When ordered GaP0.4As0.4Sb0.2 (space group Imm2) is calculated with DFT-PBEsol, the computed min. direct gap is 0.337 eV. We ran DFT (LDA) on Al2BAs3 (space group P3m1) and found that its computed min. direct gap is 0.432 eV. When ZnIn4P4Se (space group R3m) is calculated with RS-DDH+SOC, the computed min. direct gap is 1.164 eV. When Pb3SnSe4 (space group R-3m) is calculated with DFT-HSE06, the computed min. direct gap is 0.323 eV. When trilithium arsenide (space group Fm-3m) is calculated with PBEsol0, the computed min. direct gap is 4.146 eV. When germanium carbide (space group P4_2/mnm) (on the lattice of SiC) is calculated with rSCAN, the computed min. direct gap is 2.923 eV. When ordered LiInSe1.5Te0.5 (space group C2) is calculated with DFT-r2SCAN, the computed min. direct gap is 1.952 eV. When Li4SrP2 (space group R-3m) is calculated with DFT-HSE06, the computed min. direct gap is 2.483 eV. When dilithium oxide (space group P4_2/mnm) (-0.75% uniaxial strain along [100]) is calculated with HSE12s, the computed min. direct gap is 5.496 eV. When NaCl-type gallium mononitride (+2% uniaxial strain along [001]) is calculated with DFT-r2SCAN, the computed min. direct gap is 3.092 eV. Experimentally, unstrained GaN (wurtzite, P63mc) has a band gap of 3.45 eV (298 K). We ran vdW-DF on NaGeAs (space group R3m) and found that its computed min. direct gap is 0.462 eV. When Ga3AlB3N7 (space group R3m) is calculated with DFT-PBEsol, the computed min. direct gap is 3.252 eV.